{"formula": "tetragonal Ag1 Ba1 F1 Se1", "sg": "P4/nmm", "xc": "DFT-r2SCAN", "K0 [GPa]": 53}
{"formula": "AlI3", "sg": "C2/m", "xc": "DFT-r2SCAN", "K0 [GPa]": 4}
{"formula": "orthorhombic Sc(CH3PO3)F·H2O", "sg": "P212121", "xc": "DFT-r2SCAN", "K0 [GPa]": 23}
{"formula": "brenkite (Ca2(CO3)F2)", "xc": "DFT-r2SCAN", "K0 [GPa]": 81}
{"formula": "tetragonal As4 Hg1 Mg1 Si2", "sg": "I-4", "xc": "r2SCAN+rVV10", "K0 [GPa]": 69}
{"formula": "monoclinic Cu2 S2 Se2 Si1 Zn1", "sg": "C2", "xc": "DFT-r2SCAN", "K0 [GPa]": 80}
{"formula": "NaAsTe2", "sg": "C2", "xc": "r2SCAN+rVV10", "K0 [GPa]": 21}
{"formula": "orthorhombic B2 Ge1 Ni5 O10", "sg": "Pmc21", "xc": "r2SCAN+U", "K0 [GPa]": 185}